DFT results

TiSnS4 [P2/m, monoclinic], niobium atom occupying a titanium lattice site (NbTi), 1 in every 4 substituted / DFT (r2SCAN) (remark: doubtful: it includes the strain energy of another functional's geometry) / energy of substitution 0.73 eV
1T-PtSe2 [P-3m1, trigonal], ultrathin sheet, 1L / rVV10 / CBM depth below vacuum 4.55 eV
Rb2PdAgF6 [I4/mmm, tetragonal] / PET-MAD-S 1.6 (machine-learned potential) / elastic tensor component C44 13.90 GPa
Mg2Zn3CdSSe5 [P3m1, trigonal] / PET-OMAD-S (machine-learned potential) / isotropic shear modulus μ (Hill approximation) 18.13 GPa / VRH Young's modulus 48.96 GPa / elastic tensor component C11 79.09 GPa / elastic tensor component C12 42.45 GPa / elastic tensor component C13 36.18 GPa / elastic tensor component C33 103.7 GPa